[r2SCAN] Mg2NiAg (P4/mmm): electrons per atom (filled shells, Ni 3d) = 9.1, band centre from the Fermi level (filled shells, Ni 3d) = -1.75 eV, electrons per atom (filled shells, Ag 4d) = 9.9, band centre from the Fermi level (filled shells, Ag 4d) = -5.37 eV
[r²SCAN+rVV10] monoclinic NaTlCa2Cl8 (#10): distance to the next valence band = 0.08 eV
[r²SCAN+rVV10] tetragonal RbKNa2Te2 (#99): volume = 35.5 Å³/atom
[r²SCAN+rVV10] rhombohedral MoTeS (#160): shear modulus = 33.5 GPa, Young's modulus = 82.6 GPa, Poisson ratio = 0.23, density = 6.60 g/cm³, hydrostatic bulk modulus = 41.2 GPa, universal anisotropy index = 3.4
[r2SCAN] tetragonal NbPd2Al3 (#123): quadrupole coupling size (Pd) = 53.7 MHz, highest NQR line (Pd) = 16.1 MHz
[r2SCAN] orthorhombic Ca4Au10In3 (#64): mean Bader charge (Ca) = 1.44 e, mean Bader charge (Au) = -0.77 e, mean Bader charge (In) = 0.64 e
[r2SCAN] orthorhombic Ta3WIr4 (#47): shear modulus = 139 GPa, Young's modulus = 362 GPa, Poisson ratio = 0.30, density = 19.9 g/cm³, hydrostatic bulk modulus = 307 GPa, universal anisotropy index = 0.71
[r2SCAN] YTiMnGe2 (I-4m2): shear modulus = 53.9 GPa, Young's modulus = 135 GPa, Poisson ratio = 0.25, density = 6.04 g/cm³, hydrostatic bulk modulus = 88.5 GPa, universal anisotropy index = 0.28